crystal & case & method & remark & result \\
\hline
amorphous mixed oxide of indium, gallium and zinc in the atomic proportions 2:3:1 & In atom (bonded to 6 O; 3.52 Å from the defect) at an O vacancy (charge +2; the missing O was bonded to 1 In and 2 Ga; nearest metals Ga at 2.3 Å, Ga at 2.4 Å, In at 2.6 Å, Zn at 2.8 Å and Ga at 3.1 Å) & r2SCAN & such values missed their lab check, which had only other elements; a learned potential made the glass; includes a lasting rearrangement of the glass & ¹¹⁵In nuclear quadrupole coupling constant (C_Q) 141 MHz; η (EFG) 0.73 \\
amorphous In-Zn oxide (In:Zn = 5:1) & In atom (bonded to 6 O at 2.08 to 2.55 Å), defect-free, quenched sample 4 & r²SCAN with semicore states & such values missed their lab check, which had only other elements; a learned potential made the glass & ¹¹⁵In nuclear quadrupole coupling constant (C_Q) -211 MHz \\
amorphous In-Ga-O with In:Ga = 1:1 & In atom (bonded to 6 O; 3.64 Å from the defect) at an O vacancy (charge 0; the missing O was bonded to 2 In and 1 Ga; nearest metals Ga at 1.6 Å, In at 2.0 Å, In at 2.3 Å, In at 3.6 Å and In at 3.7 Å) & LAK on r²SCAN geometries & such values missed their lab check, which had only other elements; a learned potential made the glass & ¹¹⁵In nuclear quadrupole coupling constant (C_Q) 194 MHz \\
amorphous In-Ga-O with In:Ga = 2:1 & In atom (bonded to 6 O; 3.71 Å from the defect) at interstitial H (charge -1; as H on metal; nearest metals In at 1.9 Å, In at 1.9 Å, Ga at 2.3 Å, In at 3.2 Å and Ga at 3.3 Å) & HSE06 on r²SCAN geometries & such values missed their lab check, which had only other elements; a learned potential made the glass; usually not the lowest form at this charge & ¹¹⁵In nuclear quadrupole coupling constant (C_Q) -77 MHz \\
amorphous In-Ga oxide (In:Ga = 3:1) & In atom (bonded to 5 O; 3.44 Å from the defect) at interstitial H (charge +1; as a hydroxyl; nearest metals In at 2.5 Å, In at 2.7 Å, In at 2.9 Å, In at 3.2 Å and In at 3.3 Å) & HSE06 on r²SCAN geometries & such values missed their lab check, which had only other elements; a learned potential made the glass & ¹¹⁵In nuclear quadrupole coupling constant (C_Q) 209 MHz \\
amorphous InGaZnO$_{4}$ with a low mass density of 5.24 g cm⁻³ & In atom (bonded to 4 O and 1 H; to 5 O without the defect; 1.90 Å from the defect) at an O vacancy with one H 2.3 Å away (charge +1; as H on metal; the missing O was bonded to 1 In, 1 Ga and 1 Zn; the metals nearest to the vacant site are In at 2.1 Å, Zn at 2.4 Å, Ga at 3.3 Å, In at 3.5 Å and Zn at 3.7 Å) & r2SCAN & such values missed their lab check, which had only other elements; a learned potential made the glass; includes a lasting rearrangement of the glass; the sign means little, as η is near 1 & ¹¹⁵In nuclear quadrupole coupling constant (C_Q) -205 MHz; η (EFG) 0.90 \\
amorphous In-Zn oxide (In:Zn = 2:1) & In atom (neighbours O at 2.03, 2.09, 2.13, 2.29 and 2.35 Å; nearest metal In at 3.13 Å; 2.31 Å from the defect) at an O vacancy (charge +2; the missing O was bonded to 3 In; nearest metals In at 2.0 Å, In at 2.3 Å, Zn at 3.3 Å, In at 3.3 Å and In at 3.6 Å) & r2SCAN & such values missed their lab check, which had only other elements; a learned potential made the glass; the structure isn't a minimum in HSE06; includes a lasting rearrangement of the glass & ¹¹⁵In nuclear quadrupole coupling constant (C_Q) 418 MHz; η (EFG) 0.66 \\
amorphous In-Ga-Zn oxide (In:Ga:Zn = 1:4:1) & In atom (bonded to 5 O at 2.04 to 2.18 Å), defect-free, quenched sample 7 & LAK on r²SCAN geometries & such values missed their lab check, which had only other elements; a learned potential made the glass & ¹¹⁵In nuclear quadrupole coupling constant (C_Q) 81 MHz \\
amorphous mixed oxide of indium, gallium and zinc in the atomic proportions 4:1:1 & In atom (bonded to 4 O; to 5 O without the defect; 2.07 Å from the defect) at an O vacancy with one H 3.2 Å away (charge -1; as H on metal; the missing O was bonded to 2 In, 1 Ga and 1 Zn; the metals nearest to the vacant site are Ga at 1.5 Å, In at 1.9 Å, In at 2.1 Å, Ga at 3.7 Å and In at 3.8 Å) & HSE06 on r²SCAN geometries & such values missed their lab check, which had only other elements; a learned potential made the glass; it may ionize in a larger cell; metals trap two of the electrons, and in HSE06 such forms are almost never as stable as charge +1; includes a lasting rearrangement of the glass; the sign means little, as η is near 1 & ¹¹⁵In nuclear quadrupole coupling constant (C_Q) 360 MHz \\
amorphous In-Ga-O with In:Ga = 1:5 & In atom (bonded to 5 O and 1 H; to 5 O without the defect; 2.19 Å from the defect) at interstitial H (charge -1; as H on metal; nearest metals Ga at 1.5 Å, In at 2.2 Å, Ga at 2.7 Å, Ga at 3.1 Å and Ga at 3.2 Å) & r2SCAN & such values missed their lab check, which had only other elements; a learned potential made the glass; usually not the lowest form at this charge & ¹¹⁵In nuclear quadrupole coupling constant (C_Q) -224 MHz; η (EFG) 0.80 \\
amorphous mixed oxide of indium, gallium and zinc in the atomic proportions 3:1:1 & In atom (bonded to 6 O; 3.47 Å from the defect) at interstitial H (charge -1; as H on metal; nearest metals Zn at 1.6 Å, In at 1.9 Å, In at 3.0 Å, In at 3.4 Å and In at 3.5 Å) & HSE06 on r²SCAN geometries & such values missed their lab check, which had only other elements; a learned potential made the glass; usually not the lowest form at this charge & ¹¹⁵In nuclear quadrupole coupling constant (C_Q) -148 MHz \\
amorphous In2O3 & In atom (bonded to 5 O; 3.16 Å from the defect) at an O vacancy holding two H (charge +2; as one H on metal and a hydroxyl; the missing O was bonded to 4 In; nearest metals In at 2.1 Å, In at 2.1 Å, In at 2.4 Å, In at 2.6 Å and In at 3.5 Å) & r2SCAN & such values missed their lab check, which had only other elements; a learned potential made the glass; the sign means little, as η is near 1 & ¹¹⁵In nuclear quadrupole coupling constant (C_Q) -188 MHz; η (EFG) 0.90 \\